Simulation summary

PET-MAD-S 1.6 (machine-learned potential) run on Ga3InP2Sb2 (Fmm2) finished: bulk modulus K = 58 GPa
EAM (force field) run on AuPdPtNi (Cm) finished: bulk modulus K = 193 GPa